With SevenNet-0 (machine-learned potential), we obtain for FeTi2Ga2 (space group P4/mbm) a ΔH_f of -0.3 eV per atom.
With HISS, we obtain for Pr2Fe2O3Se2 (space group I4/mmm) (+1.5% biaxial strain in the (001) plane) a max. atomic spin moment m_s of 3.341 μB.
Calculations on BaLiSeF (space group P4/nmm) with r2SCAN yield a harmonic mean of the directional hole effective masses of 0.941 m0.
Calculations on PtPdGeSi (space group Pm) (+2% uniaxial strain along [001], other dimensions held) with r2SCAN yield a theoretical bandgap of 0.0 eV.